Calculated properties

- diamond cubic Si (Fd-3m), Ga on Si's site next to interstitial Fe, charge +1, spin 2, about Cs symmetry, nucleus: Si with 4 Si at 2.36 to 2.40 Å and 1 Fe at 2.89 Å, 2.89 Å from the atom with the most spin, mean of 2 alike: HSE06 (remark: the isotropic part lacks core polarization) ²⁹Si isotropic hf coupling (Axx + Ayy + Azz)/3 -5.46 MHz, axial component b of the ²⁹Si hyperfine tensor (A∥ = a + 2b) -0.58 MHz
- 4H-SiC, As_Si–O_C center, 4H polytype, charge +2, spin 1/2, on the hexagonal site of C and the quasi-cubic site of Si, about Cs symmetry, nucleus: Si with 4 C at 1.86 to 1.89 Å, 2.97 Å from the atom with the most spin, mean of 2 alike: DD-PBE0 on HSE06 geometries (remark: the isotropic part lacks core polarization) ²⁹Si isotropic hf coupling (Axx + Ayy + Azz)/3 -29.6 MHz, axial component b of the ²⁹Si hyperfine tensor (A∥ = a + 2b) -3.28 MHz
- α-quartz SiO2 (P3221), C on Si's site next to F on O's site, charge 0, spin 1/2, about C1 symmetry, nucleus: Si with 4 O at 1.61 to 1.64 Å, 2.67 Å from the atom with the most spin: PBEsol on HSE06 geometries (remark: the isotropic part lacks core polarization) ²⁹Si isotropic hf coupling (Axx + Ayy + Azz)/3 -18.2 MHz, axial component b of the ²⁹Si hyperfine tensor (A∥ = a + 2b) -2.19 MHz
- beta-Si3N4, v_N–H_i center, charge -1, spin 1/2, on the N site with 3 Si at a mean 1.74 Å, about C1 symmetry, nucleus: Si with 4 N at 1.71 to 1.74 Å, 5.48 Å from the atom with the most spin: DD-PBE0 on HSE06 geometries (remark: this charge is never the stable one; the isotropic part lacks core polarization) ²⁹Si isotropic hf coupling (Axx + Ayy + Azz)/3 -35.9 MHz, axial component b of the ²⁹Si hyperfine tensor (A∥ = a + 2b) -2.06 MHz